Q: What does HSE06 hybrid DFT give for CsSbO2 (C2/c)?
A: The theoretical lowest direct bandgap is 3.44 eV, the theoretical band gap with SOC is 3.41 eV and the theoretical smallest same-k valence-to-conduction gap with SOC is 3.44 eV.

Task: estimate the r2SCAN meta-GGA result for CaZn3 (Pnma).
Answer: Re(ε) at 633 nm -9.0 and ε″(633 nm) 18

Q: What does r2SCAN+U give for AgCoAsO4 (I-4)?
A: The volume is 15.3 Å^3/atom.

Task: estimate the r2SCAN+rVV10 result for AgTeCl5 (Cc).
Answer: average Bader volume of Ag 21.7 Å3, average Bader volume of Te 20.8 Å3 and average Bader volume of Cl 30.3 Å3